Computed values

layered hexagonal phase of AlN with a scandium cation fraction of 41.7%, constrained to stay flat (epitaxial constraint: wurtzite-phase (0001), biaxial strain 0%, single quasirandom configuration, Al28Sc20N48) was studied in GGA-PBEsol (remark: not checked against measurements), where its a-axis lattice parameter equals 3.318 angstrom and its unit-cell parameter c equals 4.453 angstrom. Within DD-PBE0, self-trapped holes (a peroxide at charge +2) in amorphous InGaZnO4 (on atoms within a few Å of an O site at the top of the valence band, originally bonded to Zn at 1.91 Å, In at 2.04 Å, In at 2.10 Å, Fermi level at the conduction band minimum, against the perfect film) (remark: a learned potential made the glass; not checked against measurements, and a related check on crystals missed; one site in one model) is found to have an E_form, charge state +2 of 3.94 eV. Within CCSD(T)//ωB97X-D3(BJ), dissociative electron ionisation of an isolated SnF2Br2 molecule into SnF2Br⁺, atomic bromine and 2 outgoing electrons (remark: not checked against measurements) is found to have a thermodynamic energy threshold E_thr at 0 K of 12.31 eV. Within PBEsol on rescaled r2SCAN geometries (VASP), substitutional Ge on the C site at the (4,1) stacking fault on the (0001) plane in hexagonal SiC (P63mc) (4H crystal, Zhdanov numbers ordered toward the Si face, Q = 0, vs. the same defect on a hexagonal bulk site) (remark: not checked against measurements) is found to have a site energy at 0.3 Å from the fault center toward the anion face (cubic stacking) of 0.023 eV, a relative energy of the site with local cubic stacking 2.2 Å from the fault midplane on the cation-face side of -0.002 eV and an E_seg (hexagonal stacking, 4.7 Å from the fault midplane toward the cation face) of -0.020 eV. orthorhombic HfWSi (Pnma) (r²SCAN geometry, b < a < c setting) was studied in HSE06 + Boltzmann transport with a constant mean free path (remark: the same calculation in r2SCAN missed its lab check), where its apparent carrier density 1/(e·abs(⟨R_H⟩)) at 295 K equals 6.97 ×10²² cm⁻³ and its Hall mobility μ_H at 295 K per nanometer of mean free path equals 0.401 cm² V⁻¹ s⁻¹. Within r²SCAN, a Zn atom (bonded to 4 O; 2.31 Å from the defect) at interstitial H (charge -1; as H on metal; nearest metals Zn at 1.6 Å, Zn at 1.9 Å, Zn at 2.1 Å, Zn at 2.3 Å and Zn at 3.0 Å) in amorphous phase of In-Ga-Zn-O with 2:1:3 cation stoichiometry (remark: not checked against measurements; a learned potential made the glass; usually not the lowest form at this charge; without the cell's charged background, about 0.2 eV higher per unit of positive charge; with the core hole its sign may differ) is found to have an initial-state Zn 1s core-level shift (CLS) from the mean Zn binding energy in the defect-free film of 0.28 eV and an initial-state Zn 1s core-level binding energy shift relative to the same atom in the defect-free structure of -0.01 eV. the Cu + Lu system (two neutral atoms in free space) (putative electronic ground state) was studied in scalar-relativistic r2SCAN, where its HOMO energy at 0.35 Å equals -5.89 eV, its HOMO energy at 0.4 Å equals -6.35 eV, its HOMO energy at 0.45 Å equals -6.35 eV, its HOMO energy at 0.5 Å equals -5.35 eV, its HOMO energy at 0.6 Å equals -4.32 eV and its HOMO energy at 0.7 Å equals -3.58 eV. An F atom (in C4F4; bonded to C; F-C 1.31 Å; one of 2 alike) of reacted hexafluorobutadiene (split into 2 × F (on Al) and C4F4 (on Al and Ni)) on pristine NiAl(110) (coverage = 1.08/nm2) was studied in r2SCAN+rVV10 (remark: other products may be lower), where its Δz above the uppermost heavy atom of the adsorbate-free surface equals 3.9 angstrom. the reaction Ni(dmap)2* + H* → Ni(dmap)* + Hdmap* on Ni(111) (Hdmap: 1-dimethylamino-2-propanol, dmap: 1-dimethylamino-2-propoxide) was studied in rev-vdW-DF2 (remark: the saddle is only one stage's, and another may be higher; DFT didn't follow the whole path), where its Ni-O bond length in the transition state (breaking bond) equals 1.96 angstrom, its oxygen-hydrogen distance in the activated complex (bond being formed) equals 1.44 angstrom, its magnitude of the imaginary frequency at the transition state in the rigid-slab approximation equals 1118 cm-1, its net atomic Bader charges summed over the adsorbate in the transition state equals -0.17 e and its zero-point vibrational energy correction to the forward reaction barrier equals -0.09 eV. An O atom (bonded to 4 In at 2.12 to 2.34 Å) in In2O3 in the amorphous state (non-defective cell, melt-quench realization 3) was studied in r²SCAN (remark: such values missed their lab check; a learned potential made the glass), where its ¹⁷O quadrupole coupling C_Q (eQV_zz/h) equals 2.28 MHz and its quadrupolar asymmetry equals 0.56. gaseous Ru(O2CH)3⁺ (triplet, cation of: tris(formato)ruthenium) was studied in ωB97X-D3(BJ), where its stockholder (Hirshfeld) charge on Ru equals 0.89 e, its Hirshfeld charge on each formato ligand equals 0.04 e, its Hirshfeld atomic spin population of ruthenium equals 1.62, its lowest Hirshfeld spin population on one formato ligand equals 0.11 and its highest Hirshfeld spin population on one formato ligand equals 0.13. A surface Mo atom (bonded to 10 Mo, and to 2 Cl of the adsorbate; 0.1 Å above the adsorbate-free surface's top heavy atom) beside the adsorbed product of the step MoCl3* → MoCl2* + Cl* (earlier: MoCl5 dissociates at its bond to Cl, then the fragment gives Cl to the face) on bare Mo(110) (coverage 0.89 per nm²) was studied in r2SCAN on r2SCAN+rVV10 geometries (remark: the product may have lower forms), where its Bader effective charge of molybdenum in the ground state equals 0.24 e and its Bader charge on Mo in the core-hole state, including the charge of the hole equals -0.17 e.